crystal, symmetry, theory, formation energy from the elements [eV atom⁻¹]
CuMg3SbF5, P21, r2SCAN+rVV10, -2.89